Simulation summary

one-shot HSE06 on r2SCAN+rVV10 orbitals and geometries run on substrate-free HfO2 film with a thickness of 5 cation layers, cut parallel to the (111) plane of the polar Pca21 crystal, c as the polar axis, uptake of 2 H2O per surface in a 45 Å² cell (remark: not checked against measurements) finished: bulk energy of the parent phase with respect to monoclinic P21/c bulk = 71.9 meV per cation
r2SCAN with semicore states run on amorphous In-Ga-Zn-O (In:Ga:Zn = 5:1:6), O atom (bonded to 1 In and 3 Zn at 2.00 to 2.17 Å), quenched sample no. 2, free of defects (remark: such values missed their lab check; a learned potential made the glass) finished: ¹⁷O NMR quadrupolar coupling parameter C_Q = 1.85 MHz
scalar-relativistic r2SCAN run on an isolated pair of neutral Nb and Re atoms, lowest electronic state found, the interaction energy over the bare nuclei's repulsion (remark: not checked against measurements) finished: V(r)/[Z₁Z₂e²/(4πε₀r)] at a separation of 0.8 Å = 0.0112, V(r)/[Z₁Z₂e²/(4πε₀r)] at a separation of 0.9 Å = 0.00747, V(r)/[Z₁Z₂e²/(4πε₀r)] at a separation of 1 Å = 0.00492
r²SCAN run on diamond cubic Si (Fd-3m), sulfur substitutional paired with a hydrogen interstitial, in the q = +1 charge state (remark: such values missed their lab check; one k-point can split like atoms by about 0.3 eV; the frozen core may make Si's shifts 10 to 20% too large) finished: Si 2p binding energy shift relative to defect-free bulk in the initial-state approximation (single atom 5.9 Å from the defect centre) = 0.32 eV
r2SCAN on r2SCAN+rVV10 geometries run on substrate-free Hf0.5Zr0.5O2 film with a thickness of 8 cation layers, cut parallel to the (101) plane of the polar Pca21 crystal, polar axis: c, ordering: alternate Hf and Zr planes, adsorbate loading per face: 1 H2O per 37 Å² (remark: the same calculation in r2SCAN+rVV10 missed its lab check; includes the effect of the field from its faces' net charge; it may have no barrier to the lower form; only metastable) finished: binding energy per adsorbed H2O relative to the pristine film (negative for favorable binding) = -2.337 eV
r2SCAN+rVV10 run on 2-dimethylaminoethanol adsorbed on α-cristobalite SiO2(101) with 4.9 single silanols per nm², molecular adsorption, coverage 0.61 nm⁻² finished: deformation energy of the surface = 0.58 eV, deformation energy of the adsorbate = 0.11 eV, interaction energy of the deformed adsorbate and surface = -1.91 eV, nonlocal dispersion contribution to the adsorption energy = -0.31 eV
r²SCAN run on amorphous In-Ga-Zn-O (In:Ga:Zn = 2:1:1), In atom (bonded to 5 O; to 6 O without the defect; 2.60 Å from the defect) at an O vacancy (charge +2; the missing O was bonded to 2 In, 1 Ga and 1 Zn; nearest metals Zn at 2.2 Å, Ga at 2.4 Å, In at 2.4 Å, In at 2.6 Å and Zn at 3.5 Å) (remark: such values missed their lab check, which had only other elements; a learned potential made the glass) finished: ¹¹⁵In NQCC (C_Q) = 287 MHz, η (EFG) = 0.32
LAK run on monoclinic Rb3Cu8Se6 (C2/m), crystal structure from r²SCAN, cell edges b, c, a in order of increasing length finished: ρλ (constant λ, from direction-averaged σ) = 54.8 ×10⁻¹⁶ Ω m²
rev-vdW-DF2 run on reaction Mo((CH3)3CN)2(N(CH3)2)2* + O* → Mo(CH3C(CH2)(CH3)N)((CH3)3CN)(N(CH3)2)2* + OH* on Mo(111) finished: d(C–H) at the transition state for the bond being cleaved = 1.45 Å, d(H–O) at the transition state for the incipient bond = 1.24 Å, rigid-slab imaginary frequency at the first-order saddle point, given as a positive number = 1381 1/cm, total net Bader charge of the adsorbed species in the TS geometry = -2.99 e, ZPE correction to Ea,fwd = -0.17 eV
r2SCAN+rVV10 run on bare TiN(100), O atom (bonded to H and C, and to Ti of the surface; donating an H bond to N) of intact adsorbed BuOH, coverage 0.86 per nm² finished: d_O-H = 0.97 Å, d_O-C = 1.44 Å, bond length between adsorbate O and surface Ti = 2.28 Å, H···N distance of the donated hydrogen bond = 2.23 Å, height z (z = 0 at the top heavy atom of the adsorbate-free surface) = 2.2 Å
B3LYP-D4/C-PCM run on SiF3-CH(SiH3)2(aq), prior to attack on the bond marked by the dash finished: r(Si–C_leaving) = 1.813 Å
B3LYP-D4/C-PCM with no outer waters run on [Sc(HO2)(H2O)5]²⁺ complex in water, distorted pentagonal bipyramidal, singlet, ligand bound by 1 O and 1 OH, protonated at coordinated O; ligand, in any protonation state: peroxide finished: harmonic frequency of the highest-energy normal mode = 3837 1/cm